DFT results

| Compound | System | Theory | Remark | Result |
|---|---|---|---|---|
| TiN (100), bare | reaction RuCp2 → C10H9Ru* + H* (by C-H scission, with the H going to the surface's N; RuCp2 = bis(cyclopentadienyl)ruthenium) at a full inhibitor layer of acetylacetone (enol) (bound by Hacac → C5H7O2* + ½ H2; 3.4 per nm²), less one molecule per cell,, slab cell with a surface area of 1.78 nm² | rev-vdW-DF2//r2SCAN+rVV10 | not checked against measurements | E_TS − E(separated reactants) 2.05 eV; activation energy E_a referenced to the adsorbed state 2.53 eV; ΔE_TS = E_TS(with inhibitor) − E_TS(without inhibitor), best site on each surface 1.63 eV; ΔE_r for forming the adsorbed products from the non-interacting reactants 1.67 eV |
| native cobalt oxide, modelled as wurtzite CoO(0001) with 5.7 bridging OH/nm² | reaction HfCl4 → HfCl3* + Cl* at a full inhibitor layer of butanethiol (bound by BuSH + OH* → C4H9S* + H2O; 5.7 per nm²), slab cell with a surface area of 1.40 nm² | rev-vdW-DF2//r2SCAN+rVV10 | not checked against measurements; a structure isn't fully relaxed; from a constrained structure, not a true saddle; this method nearly closes the oxide's gap | E_TS − E(separated reactants) 2.98 eV; activation energy E_a referenced to the adsorbed state 3.25 eV; ΔE_TS = E_TS(with inhibitor) − E_TS(without inhibitor), best site on each surface 5.32 eV |
| a-Si3N4 with 4.3 NH2/nm² and 4.3 NH/nm² | reaction N-H* + HfCp(OMe)3 → N-Hf(C5H5)(OMe)2* + MeOH (HfCp(OMe)3 = (cyclopentadienyl)trimethoxohafnium) at a full inhibitor layer of acetic acid (bound by AcOH + NH2* → C2H3O2* + NH3; 4.3 per nm²), slab cell with a surface area of 1.16 nm² | ωB97M-V//r2SCAN+rVV10 | not checked against measurements; its edge-sharing tetrahedra may be unusually reactive; one patch of a glass that a learned potential made; the slab has a lower form | E_TS − E(separated reactants) 0.38 eV; activation energy E_a referenced to the adsorbed state 1.35 eV; ΔE_TS = E_TS(with inhibitor) − E_TS(without inhibitor), best site on each surface 0.99 eV; ΔE_r for forming the adsorbed products from the non-interacting reactants 0.22 eV; reaction energy between isolated reactants and isolated products 0.46 eV |
| a-Al2O3 with a surface OH coverage of 7.2 per nm² | reaction [C2H3O2]* + Mo(cht)(CO)3 → [C2H3O2]Mo(cht)(CO)2* + CO (Mo(cht)(CO)3 = tricarbonyl(cycloheptatriene)molybdenum) at a full inhibitor layer of acetic acid (bound by AcOH + OH* → C2H3O2* + H2O; 5.4 per nm²), less one molecule per cell,, slab cell with a surface area of 1.11 nm² | ωB97M-V//r2SCAN+rVV10 | not checked against measurements; from a constrained structure, not a true saddle; one patch of a glass that a learned potential made; the reference layer relaxed to a lower form; the slab has a lower form | E_TS − E(separated reactants) 0.78 eV; activation energy E_a referenced to the adsorbed state 1.76 eV |